{"compound": "tetragonal TaSbO5", "space_group": "I4mm", "method": "HSE06@PBE", "calculated band gap [eV]": 3.59}